Simulation summary

Formula	Symmetry	Theory	Result
Ag3HfS4	P-43m	r2SCAN+rVV10	Ag 4d orbital occupancy per atom 9.7; silver 4d band centre (filled states only, Fermi level at zero) -3.42 eV; Hf 5d orbital occupancy per atom 3.0; S 3p orbital occupancy per atom 4.7; sulfur 3p band centre (filled states only, Fermi level at zero) -2.40 eV
MgRu2Ge2	P4/mbm	r²SCAN	C11 230 GPa; C12 194 GPa; C13 92.0 GPa; C33 370 GPa; C44 68.0 GPa; C66 54.8 GPa
C6H4Cl2	P21/c	r2SCAN+rVV10	pressure coefficient of the band gap dE_g/dP -115 meV/GPa; computed ∂E_g/∂(ln V) 1.25 eV; computed derivative of the smallest direct gap with respect to ln V 0.23 eV; bulk modulus of elasticity 10.8 GPa
C12H12F6N4Si	P-1	r2SCAN+rVV10	C44 10.9 GPa; C55 23.0 GPa; C66 14.1 GPa; C14 -15.1 GPa; C15 -25.4 GPa; C16 20.9 GPa